Co3Sn2Se2 (space group R-3m); PBEsol+DMFT; largest long-lived d-shell local moment in the paramagnetic state: 0.236 μ_B; largest instantaneous d-shell magnetic moment: 1.391 μ_B
La2FeAlO6 (space group I4/m); PBEsol+DMFT (remark: not the ground state); largest long-lived d-shell local moment in the paramagnetic state: 4.674 μ_B; largest instantaneous d-shell magnetic moment: 4.703 μ_B
NbW3S5Te3 (space group P3m1); PBEsol+DMFT; largest long-lived d-shell local moment in the paramagnetic state: 0.301 μ_B; largest instantaneous d-shell magnetic moment: 1.727 μ_B
BaMn2As2O (space group P4/mmm), neutral As vacancy, 24-atom cell; PBEsol+DMFT; largest long-lived d-shell local moment in the paramagnetic state: 3.881 μ_B; largest instantaneous d-shell magnetic moment: 4.006 μ_B
Fe3Co5 (space group P4mm); PBEsol+DMFT; largest long-lived d-shell local moment in the paramagnetic state: 2.353 μ_B; largest instantaneous d-shell magnetic moment: 2.646 μ_B
La2Cu9Mn3As7 (space group P-6), Ba atom occupying a La lattice site (18-fold site), 1 in 4; PBEsol+DMFT (remark: not the ground state); largest long-lived d-shell local moment in the paramagnetic state: 3.705 μ_B; largest instantaneous d-shell magnetic moment: 3.817 μ_B
(10-10)-oriented Sn2NiF6 surface (space group P-3), 10.1 Å film; PBEsol+DMFT; largest long-lived d-shell local moment in the paramagnetic state: 1.938 μ_B; largest instantaneous d-shell magnetic moment: 1.954 μ_B
YMnRuC2 (space group I-4m2), neutral Y vacancy, 25-atom cell; PBEsol+DMFT; largest long-lived d-shell local moment in the paramagnetic state: 0.660 μ_B; largest instantaneous d-shell magnetic moment: 1.997 μ_B
Cu2HgSnS4 (space group I-42m), Ni atom occupying a Hg lattice site, 1 in 4; PBEsol+DMFT; largest long-lived d-shell local moment in the paramagnetic state: 0.699 μ_B; largest instantaneous d-shell magnetic moment: 1.036 μ_B
Fe3InPb2 (space group Cmmm); PBEsol+DMFT; largest long-lived d-shell local moment in the paramagnetic state: 2.080 μ_B; largest instantaneous d-shell magnetic moment: 2.471 μ_B
Mn6FeCo (space group P4/mmm), Zn substituting for Co, 1 in 4; PBEsol+DMFT; largest long-lived d-shell local moment in the paramagnetic state: 0.898 μ_B; largest instantaneous d-shell magnetic moment: 2.233 μ_B
K2TiRuO6 (space group Fm-3m); PBEsol+DMFT; largest long-lived d-shell local moment in the paramagnetic state: 0.765 μ_B; largest instantaneous d-shell magnetic moment: 1.842 μ_B
Co4W2Si3Ge (space group Amm2); PBEsol+DMFT; largest long-lived d-shell local moment in the paramagnetic state: 0.161 μ_B; largest instantaneous d-shell magnetic moment: 1.337 μ_B; m*/m_band: 1.225
(100)-oriented La2Rh2Au surface (space group P4/mbm), 3.7 Å film; PBEsol+DMFT; largest long-lived d-shell local moment in the paramagnetic state: 0.065 μ_B; largest instantaneous d-shell magnetic moment: 1.202 μ_B; m*/m_band: 1.067
ZrCoC (space group P-62m), neutral Co vacancy, 27-atom cell; PBEsol+DMFT; largest long-lived d-shell local moment in the paramagnetic state: 0.654 μ_B; largest instantaneous d-shell magnetic moment: 1.530 μ_B
copper(I) chromite (space group C2/m), neutral H at an interstitial site, 32-atom cell; PBEsol+DMFT; largest long-lived d-shell local moment in the paramagnetic state: 2.893 μ_B; largest instantaneous d-shell magnetic moment: 3.042 μ_B
Cr2InTe4 (space group I41/amd); PBEsol+DMFT; largest long-lived d-shell local moment in the paramagnetic state: 3.570 μ_B; largest instantaneous d-shell magnetic moment: 3.757 μ_B
Fe3Ga, (10-10) surface slab, about 13 Å thick, with Ti for the outermost Fe; PBEsol+DMFT; largest long-lived d-shell local moment in the paramagnetic state: 1.624 μ_B; largest instantaneous d-shell magnetic moment: 2.238 μ_B
TiAu2Al (space group P4/mmm), (110) surface, 8.6 Å film; PBEsol+DMFT; largest long-lived d-shell local moment in the paramagnetic state: 1.036 μ_B; largest instantaneous d-shell magnetic moment: 1.869 μ_B; m*/m_band: 1.797
Ti5Se2S2 (space group C2/m); PBEsol+DMFT; largest long-lived d-shell local moment in the paramagnetic state: 0.235 μ_B; largest instantaneous d-shell magnetic moment: 1.641 μ_B; m*/m_band: 1.259
RuCu4Ni4 (space group I4/mmm); PBEsol+DMFT; largest long-lived d-shell local moment in the paramagnetic state: 0.666 μ_B; largest instantaneous d-shell magnetic moment: 1.588 μ_B; m*/m_band: 1.864
cadmium indium oxide (space group I41/amd), Ni atom occupying a Cd lattice site, 1 in 4; PBEsol+DMFT; largest long-lived d-shell local moment in the paramagnetic state: 1.952 μ_B; largest instantaneous d-shell magnetic moment: 1.968 μ_B
Ta3FeIr4 (space group Cmmm); PBEsol+DMFT; largest long-lived d-shell local moment in the paramagnetic state: 1.649 μ_B; largest instantaneous d-shell magnetic moment: 2.222 μ_B
Ni2AsSe2 (space group P63/mmc), 2D slab, 4 layers; PBEsol+DMFT; largest long-lived d-shell local moment in the paramagnetic state: 0.074 μ_B; largest instantaneous d-shell magnetic moment: 1.043 μ_B; m*/m_band: 1.175
(10-10)-oriented AuNiBi2 surface (space group P-3m1), 3.8 Å film; PBEsol+DMFT; largest long-lived d-shell local moment in the paramagnetic state: 0.149 μ_B; largest instantaneous d-shell magnetic moment: 0.946 μ_B; m*/m_band: 1.337
LiTiSi2O6 clinopyroxene (space group C2/c); PBEsol+DMFT; largest long-lived d-shell local moment in the paramagnetic state: 0.929 μ_B; largest instantaneous d-shell magnetic moment: 1.327 μ_B
Rb2VCl4Br2 (space group I4/mmm); PBEsol+DMFT; largest long-lived d-shell local moment in the paramagnetic state: 1.079 μ_B; largest instantaneous d-shell magnetic moment: 1.687 μ_B
AlB2-type TiB2 (space group P6/mmm), Pb substituting for Ti, 12.5% Pb; PBEsol+DMFT; largest long-lived d-shell local moment in the paramagnetic state: 0.091 μ_B; largest instantaneous d-shell magnetic moment: 1.563 μ_B
La2FeZnC (space group P4/mmm); PBEsol+DMFT; largest long-lived d-shell local moment in the paramagnetic state: 0.653 μ_B; largest instantaneous d-shell magnetic moment: 1.919 μ_B
InCrO2 (space group R-3m), Tl substituting for In, 1 in 7; PBEsol+DMFT; largest long-lived d-shell local moment in the paramagnetic state: 2.912 μ_B; largest instantaneous d-shell magnetic moment: 3.060 μ_B
CoTeBr (space group Pmmn); PBEsol+DMFT; largest long-lived d-shell local moment in the paramagnetic state: 0.216 μ_B; largest instantaneous d-shell magnetic moment: 1.373 μ_B; m*/m_band: 1.669
Fe3Pd5 (space group P4/mmm), Cu atom occupying a Fe lattice site (site 1 of 2), 16.7% Cu; PBEsol+DMFT; largest long-lived d-shell local moment in the paramagnetic state: 2.924 μ_B; largest instantaneous d-shell magnetic moment: 3.039 μ_B